Computed values

HSE gives a neutral P vacancy in La4NP2Bi [Cmcm] (32-atom cell) an electronic DOS in a window of about ±0.4 eV centered on the Fermi energy of 0.251 states/eV per atom.
GGA-PBEsol gives Ce_Nd in NdCoSi3 [I4mm] (1 out of 5) an electronic DOS in a window of about ±0.4 eV centered on the Fermi energy of 1.344 states/eV per atom, a spin polarization near EF of 58.87 %, a total spin moment per cell of 12.83 μ_B and a maximum site-projected spin moment of 3.096 μ_B.
HSE gives a neutral Si vacancy in CaFe2Si2 [I4/mmm] (25-atom cell) an electronic DOS in a window of about ±0.4 eV centered on the Fermi energy of 0.353 states/eV per atom, a spin polarization near EF of -2.04 %, a total spin moment per cell of 25.65 μ_B and a maximum site-projected spin moment of 2.935 μ_B.
HSE predicts that Cd_Ag (site 2 of 2) in MgAg6Bi [P-6m2] (1 out of 18) has an electronic DOS in a window of about ±0.4 eV centered on the Fermi energy of 0.292 states/eV per atom.
optPBE-vdW gives delta-WN [P-6m2] an electronic DOS in a window of about ±0.4 eV centered on the Fermi energy of 0.523 states/eV per atom.
rev-vdW-DF2 predicts that Ag_Au in Nb6RuAu [Pm-3] (1 out of 4) has an electronic DOS in a window of about ±0.4 eV centered on the Fermi energy of 0.843 states/eV per atom.
r²SCAN gives neutral Ga_Ti in TiGa6 [P63/mmc] (supercell size: 28 atoms) an electronic DOS in a window of about ±0.4 eV centered on the Fermi energy of 0.341 states/eV per atom.
SOGGA gives Pd_Ni (6-fold site) in YbNi4B [P6/mmm] (1 out of 24) (remark: 4f moments left out) an electronic DOS in a window of about ±0.4 eV centered on the Fermi energy of 0.800 states/eV per atom, a total spin moment per cell of 0.001 μ_B and a maximum site-projected spin moment of 0.000 μ_B.
HISS predicts that Na_Sn in Au5Sn [R32] (1 out of 4) (remark: doubtful) has an electronic DOS in a window of about ±0.4 eV centered on the Fermi energy of 0.270 states/eV per atom.
optB88-vdW gives S substituting for N (site 2 of 2) in TaNbN [Cm] (11.1% S) an electronic DOS in a window of about ±0.4 eV centered on the Fermi energy of 0.501 states/eV per atom.
HSE predicts that Ni_Co (11-fold site) in MnCo6P4 [P-6m2] (8.33% Ni-doped) has an electronic DOS in a window of about ±0.4 eV centered on the Fermi energy of 0.221 states/eV per atom, a spin polarization near EF of 55.03 %, a total spin moment per cell of 15.06 μ_B and a maximum site-projected spin moment of 4.215 μ_B.
r²SCAN gives ZrNiPt7 [Fmm2] an electronic DOS in a window of about ±0.4 eV centered on the Fermi energy of 0.737 states/eV per atom, a spin polarization near EF of -24.66 %, a maximum site-projected spin moment of 0.879 μ_B and an energy relative to the composition-weighted average of ZrPt8 and ZrNi8 in their I4/mmm forms of -35.61 meV per atom.
HSE gives Ti2Ni [Fd-3m] an electronic DOS in a window of about ±0.4 eV centered on the Fermi energy of 0.444 states/eV per atom.
HSE predicts that neutral Ge_Pt in Ba2Pt6GaGe [R-3m] (supercell size: 30 atoms) has an electronic DOS in a window of about ±0.4 eV centered on the Fermi energy of 0.317 states/eV per atom.
r2SCAN+SOC gives neutral v_Te (site 1 of 2) in Y8ZnP3Te4 [R-3m] (supercell size: 32 atoms) an electronic DOS in a window of about ±0.4 eV centered on the Fermi energy of 0.528 states/eV per atom.
OFR2 gives HfCuSn [I4/mmm] an electronic DOS in a window of about ±0.4 eV centered on the Fermi energy of 0.374 states/eV per atom.